Simulation summary

With DFT (r2SCAN), we obtain for intermetallic BaCa2Au9 (space group R-3m) an imaginary part of the dielectric constant due to interband transitions at 0.5 eV of 107, an imaginary part of the dielectric constant due to interband transitions at 0.75 eV of 66, an imaginary part of the dielectric constant due to interband transitions at 1 eV of 39, an imaginary part of the dielectric constant due to interband transitions at 1.25 eV of 27, an imaginary part of the dielectric constant due to interband transitions at 1.5 eV of 17 and an imaginary part of the dielectric constant due to interband transitions at 2 eV of 7.8.

With DFT (r2SCAN), we obtain for intermetallic Ba2Pd3GaSn4 (space group P-4m2) a Ba 5p orbital occupancy per atom of 6.0, a mean energy of the filled barium 5p states measured from the Fermi level of -13.49 eV, a Pd 4d orbital occupancy per atom of 9.4, a mean energy of the filled palladium 4d states measured from the Fermi level of -3.05 eV, a Ga 4s orbital occupancy per atom of 1.2 and a mean energy of the filled gallium 4s states measured from the Fermi level of -6.33 eV.